{"compound": "inverse Heusler Mn2CoSi", "space_group": "F-43m", "method": "LDA", "magnetic moment [μB per atom]": 0.74}
{"compound": "HfCoPdIn", "space_group": "P4/nmm, tetragonal", "method": "v2-sregTM", "magnetic moment [μB per atom]": 0.25}
{"compound": "InCrFBrCl", "space_group": "Pmmm, orthorhombic", "system": "1/1 SL", "method": "BEEF-vdW", "magnetic moment [μB per atom]": 0.80}
{"compound": "ordered IrCoSi0.5Ge0.5", "space_group": "P4mm, tetragonal", "system": "1/1 SL", "method": "r²SCAN", "remark": "doubtful: the cells may be in different spin or electronic states, so their differences needn't come from the stated change", "magnetic moment [μB per atom]": 0.56}
{"compound": "Pt2Ni", "space_group": "I4/mmm, tetragonal", "method": "LDA", "magnetic moment [μB per atom]": 0.26}
{"compound": "TiCo2Pt", "space_group": "P4/mmm, tetragonal", "method": "BEEF-vdW", "magnetic moment [μB per atom]": 0.43}
{"compound": "Ti2FeIr", "space_group": "Fm-3m", "method": "r²SCAN", "magnetic moment [μB per atom]": 0.21}
{"compound": "ordered Fe2In0.5Ga0.5", "space_group": "P-3m1, trigonal", "system": "1/1 SL", "method": "r²SCAN", "magnetic moment [μB per atom]": 1.69}
{"compound": "CsKRuI6", "space_group": "F-43m, cubic", "system": "1/1 SL", "method": "r2SCAN-L", "magnetic moment [μB per atom]": 0.22}
{"compound": "Cu3FeS4", "space_group": "P-43m", "method": "HISS", "magnetic moment [μB per atom]": 0.38}
{"compound": "Co10CuPd", "space_group": "P-6m2, hexagonal", "system": "1/1 SL", "method": "r²SCAN", "magnetic moment [μB per atom]": 1.50}
{"compound": "Ti2AgAu", "space_group": "P2/m, monoclinic", "system": "2/2 SL", "method": "HISS", "magnetic moment [μB per atom]": 0.79}
{"compound": "CoNi3Se2S2", "space_group": "Cmm2, orthorhombic", "system": "1/1 SL", "method": "WC", "magnetic moment [μB per atom]": 0.18}
{"compound": "CrFeSi2", "space_group": "Fm-3m, cubic", "method": "PBEsol", "magnetic moment [μB per atom]": 0.35}
{"compound": "GdInO3", "space_group": "P-3m1, trigonal", "system": "2/2 SL", "method": "PBEsol+SOC", "magnetic moment [μB per atom]": 1.39}
{"compound": "Fe2CoPt", "space_group": "I4/mmm, tetragonal", "method": "PBEsol+SOC", "magnetic moment [μB per atom]": 1.76}